Relaxed structures from a DFT study of C on O's site next to Y on Hf's site in HfO2 (Pca21); on the O site with 4 Hf at a mean 2.18 Å

They can include metastable forms, forms that only their symmetry keeps from distorting, and reference structures, such as a clean host or a free molecule. Many lattices were held, and may come from another functional. Learned potentials proposed many of the starting structures, and made any amorphous part.

A supercell with the defect (1 C, 47 Hf, 95 O and 1 Y atoms, net moment 1 μB), relaxed in HSE06:
144
Lattice="-5.2461 -10.0602 5.0588 -5.2461 5.0301 -10.1176 5.2461 -5.0301 -10.1176" pbc="T T T"
Y -0.123 -1.228 -17.561
O -1.405 -4.858 -16.458
C -1.414 0.3 -15.908
O -0.828 -2.238 -15.667
Hf -2.451 -6.208 -15.179
Hf 0.172 -3.886 -15.163
Hf -2.651 -1.36 -15.075
O -1.36 0.322 -14.465
O -3.849 -5.211 -13.917
O -1.237 -4.812 -13.902
O -3.893 -0.153 -13.877
O -4.469 -2.794 -13.463
O -1.885 -7.178 -13.383
O -4.527 -7.883 -13.318
O 0.711 -2.922 -13.315
O -1.928 -2.071 -13.218
Hf -2.733 -8.884 -12.673
Hf -5.411 -6.195 -12.62
Hf -0.157 -6.195 -12.637
Hf -2.8 -3.854 -12.632
Hf 2.468 -3.89 -12.617
Hf -0.096 -1.248 -12.602
Hf -2.876 1.245 -12.643
O -1.367 0.203 -11.596
O -1.334 -9.845 -11.389
O -4.009 -5.16 -11.398
O 1.236 -5.218 -11.37
O -1.371 -4.792 -11.379
O -4.024 -0.181 -11.383
O -3.852 -10.149 -11.322
O 3.85 -4.85 -11.338
O -3.225 -7.768 -10.898
O -3.328 2.173 -10.857
O -0.665 -7.157 -10.821
O -5.873 -7.075 -10.757
O -3.322 -2.852 -10.823
O 1.931 -2.869 -10.814
O -5.942 -2.174 -10.841
O -0.644 -2.138 -10.794
Hf -2.439 -1.156 -10.177
Hf -2.428 -11.22 -10.123
Hf 0.179 -8.884 -10.126
Hf -4.843 -8.73 -10.132
Hf 2.808 -6.227 -10.053
Hf -2.397 -6.126 -10.103
Hf -5.079 -3.854 -10.097
Hf 0.211 -3.867 -10.088
Hf -5.08 1.158 -10.104
O -1.235 -9.88 -8.851
O -3.833 -5.217 -8.857
O -3.826 -0.265 -8.875
O -6.465 0.143 -8.875
O -1.228 0.197 -8.938
O -3.876 -10.255 -8.819
O 1.384 -5.243 -8.825
O -6.469 -4.83 -8.843
O -1.204 -4.826 -8.837
O 3.964 -4.784 -8.753
O -4.502 2.056 -8.363
O -1.941 -12.243 -8.295
O 0.672 -7.925 -8.308
O 3.279 -7.284 -8.346
O -7.166 -7.184 -8.288
O -1.931 -7.199 -8.31
O -4.551 -2.886 -8.28
O 0.736 -2.869 -8.274
O -7.173 -2.182 -8.306
O -1.907 -2.168 -8.335
O -4.53 -7.895 -8.235
Hf -0.192 -11.267 -7.582
Hf -2.776 -8.897 -7.553
Hf 2.433 -8.942 -7.627
Hf -5.426 -6.185 -7.573
Hf -0.186 -6.232 -7.581
Hf -8.059 -3.856 -7.566
Hf -2.794 -3.842 -7.581
Hf -5.416 -1.185 -7.59
Hf -0.183 -1.168 -7.612
Hf -2.812 1.157 -7.618
Hf 2.434 -3.875 -7.519
O -4.001 -10.267 -6.301
O 1.202 -10.315 -6.336
O -1.406 -9.901 -6.309
O -9.284 -5.223 -6.317
O -4.032 -5.219 -6.322
O 1.149 -5.237 -6.298
O -6.654 -4.839 -6.318
O -1.429 -4.85 -6.32
O -4.013 -0.197 -6.335
O -1.395 0.193 -6.348
O 1.854 -7.992 -5.85
O -3.309 -7.905 -5.757
O -5.944 -7.194 -5.767
O -0.72 -7.229 -5.78
O -8.579 -2.873 -5.754
O -3.324 -2.858 -5.774
O -5.948 -2.171 -5.777
O -0.717 -2.17 -5.808
O -3.395 2.22 -5.825
O -0.708 -12.249 -5.742
O 1.914 -2.853 -5.732
Hf -5.054 -8.875 -5.08
Hf 0.148 -8.943 -5.079
Hf -5.063 -3.851 -5.055
Hf 0.145 -3.849 -5.059
Hf -2.443 -1.172 -5.066
Hf 0.169 -13.937 -4.989
Hf -2.439 -11.262 -5.011
Hf -7.692 -6.195 -5.048
Hf -2.448 -6.202 -5.05
O -3.85 -10.256 -3.791
O -1.218 -9.873 -3.779
O -9.015 -5.158 -3.821
O -3.831 -5.219 -3.796
O -6.429 -4.848 -3.797
O -1.228 -4.842 -3.8
O -3.838 -0.207 -3.795
O -1.224 0.193 -3.791
O -4.538 -7.896 -3.261
O -1.923 -2.164 -3.259
O -1.922 -12.212 -3.167
O -7.163 -7.193 -3.24
O -1.903 -7.209 -3.24
O -4.539 -2.86 -3.241
O 0.667 -2.831 -3.25
Hf -2.804 -8.895 -2.526
Hf -5.403 -6.207 -2.527
Hf -0.186 -6.194 -2.526
Hf -2.797 -3.85 -2.523
Hf -0.191 -1.154 -2.503
O -4.03 -10.257 -1.272
O -1.408 -9.834 -1.259
O -4.007 -5.231 -1.274
O -1.407 -4.852 -1.279
O -3.342 -7.897 -0.724
O -5.963 -7.205 -0.713
O -3.328 -2.867 -0.721
O -0.706 -2.183 -0.719
Hf -2.438 -11.214 0.01
Hf -5.069 -8.898 -0.002
Hf -2.449 -6.215 -0.009
O -3.861 -5.251 1.238
O -3.842 -10.245 1.264
O -4.554 -7.905 1.814
